DFT results

RuCo₃Si₄ in R3, +4.5% biaxial strain in the (10-10) plane
functional: DFT-PBE
net magnetization: 0.1 μB/atom